Simulation summary

Task: estimate the harmonic transition-state theory on r2SCAN+rVV10//rev-vdW-DF2 result for Mo(110): cyclo[C(CH3)CH2CH2CH2CHCH]* → cyclo[C(CH3)CH2CH2CHCHCH]* + H* (remark: the same calculation in rev-vdW-DF2 missed its lab check on barriers).
Answer: log10 of the rate constant of the forward reaction in s⁻¹ at 200 °C 11.8, log10 of the rate constant of the forward reaction in s⁻¹ at 300 °C 12.1, log10 of the rate constant of the forward reaction in s⁻¹ at 400 °C 12.2 and 300 °C reverse rate constant per site at unit coverages, log10(k/s⁻¹) 4.8

Task: estimate the harmonic transition-state theory on r2SCAN+rVV10//rev-vdW-DF2 result for the reaction CH2NH2* → CHNH2* + H* on Al-terminated γ-TiAl(110) (remark: the same calculation in rev-vdW-DF2 missed its lab check on barriers; the slab's lower magnetic state isn't used).
Answer: log10 of the rate constant of the forward reaction in s⁻¹ at 200 °C 4.1, log10 of the rate constant of the forward reaction in s⁻¹ at 300 °C 5.6, log10 of the rate constant of the forward reaction in s⁻¹ at 400 °C 6.7 and 300 °C reverse rate constant per site at unit coverages, log10(k/s⁻¹) 3.0